MS-B86bl predicts that tin germanide (Sn₅Ge₇) (P2, no. 3) has a density of states within about 0.4 eV of the Fermi level of 0.077 states/eV per atom.
optB86b-vdW predicts that scandium aluminum oxide (Sc₆Al₂O) (Fm3̄m, no. 225) has a density of states within about 0.4 eV of the Fermi level of 0.976 states/eV per atom.